Simulation summary

According to HSE06 on r²SCAN geometries, an O atom (bonded to 2 Ga and 2 Zn; to 2 Ga and 1 Zn without the defect; 2.41 Å from the defect) at an O vacancy (charge +2; the missing O was bonded to 1 Ga and 3 Zn; nearest metals Ga at 2.0 Å, Zn at 2.1 Å, Zn at 2.6 Å, Zn at 2.7 Å and Ga at 3.2 Å) in amorphous gallium zinc oxide with an atomic Ga:Zn ratio of 1:5 (remark: such values missed their lab check; a learned potential made the glass) has a ¹⁷O QCC (C_Q) of -4.23 MHz.
At the rev-vdW-DF2 level, AlHI2 adsorbed on Al-terminated Ni2Al3(10-11) (remark: this method missed its lab check on binding energies) shows a ΔG_ads (harmonic approximation, 200 °C, 10 Pa) of -1.38 eV, a ΔG_ads (harmonic approximation, 300 °C, 10 Pa) of -1.11 eV and a ΔG_ads (harmonic approximation, 400 °C, 10 Pa) of -0.85 eV.
According to r²SCAN molecular dynamics, one impact of a neutral 25 eV Ar atom on α-quartz SiO2(0001), geminal silanol density 9.7 nm⁻², loaded with 2.8 nm⁻² HF (incident along the normal, on a line that passes 1.49 Å from H 2.4 Å above the top and 1.65 Å from O 1.6 Å above the top, slab at 0 K, at the moment of the greatest force on the projectile) (remark: one trajectory, not a mean) has a force on the incident particle of 21.0 eV/Å, a projectile–nearest O distance of 1.71 Å and a projectile depth d below the host's uppermost atom (d < 0 above it) of -1.25 Å.
At the PBEsol level, the band of the Al-O stretch of OH bonded to Al and In (2 modes per cell) at the reacting site before the step O-H* + O-AlMe2* → (O)2AlMe* + CH4 (earlier: AlMe3 monomer binds at O-H and loses Me as CH4) on amorphous InGaZnO4 with 6.9 OH per nm² (1.2 nm² cell) (remark: one small patch, and a learned potential made the glass) shows a mean bond distance of the stretching bonds of 1.865 Å.
According to ωB97M-V/SMD//B3LYP-D4, the third intermediate (INT3) in the aqueous cleavage of the Si-N bond of Si(NHSiH3)2(OH)-NHSiH3, a silicon nitride cluster model, by the HF2⁻ anion (3 further explicit waters, etchant at 1 mol/L, associative path; at this point: adduct) has a Wiberg bond index of the Si–N bond to the leaving group of 0.42, an IAO partial charge of the central Si of 1.79 e, a partial charge on the leaving nitrogen from intrinsic atomic orbital analysis of -0.94 e and a Si-F Wiberg bond order (new bond) of 0.46.
According to HSE06, a Si₂Ge-back-bonded Ge dangling bond near the interface of SiO2 with strain-free Si0.25Ge0.75(001) (0.9 Å into the Si0.25Ge0.75 from interface 1, total charge 0, reaction: Ge-H + H′2 → Ge-H′ + HH′) (remark: one path at one site in one model; the products have a lower arrangement; this method missed its lab check) has a product-state energy referenced to the isolated neutral passivated defect and gaseous H2 of 0.75 eV.
According to LAK on r²SCAN geometries, a Ga atom (bonded to 4 O; 2.53 Å from the defect) at interstitial H (charge +1; as a hydroxyl; nearest metals Ga at 2.5 Å, Ga at 2.6 Å, Ga at 2.6 Å, Ga at 2.7 Å and Ga at 3.3 Å) in amorphous gallium zinc oxide with an atomic Ga:Zn ratio of 5:1 (remark: such values missed their lab check; a learned potential made the glass; includes a lasting rearrangement of the glass) has a gallium-71 quadrupolar coupling C_Q of 29.5 MHz.
At the HSE06 level, the Sc_Zr–F_O center in monoclinic zirconia (in its lowest form at each charge) (remark: the supercell may bias an open shell's anisotropy; not checked against measurements) shows a lowest principal value of the elastic dipole tensor for q = +1, EF = E_VBM (positive = expansive) of -0.1 eV, an intermediate principal value of the force dipole tensor (elastic dipole, positive for dilation of the crystal) in the +1 charge state, EF at the valence band top of 0.2 eV and a P1 in the +1 charge state for EF = Ev (elastic dipole principal values ordered P1 ≥ P2 ≥ P3, positive for dilatation of the crystal) of 1.7 eV.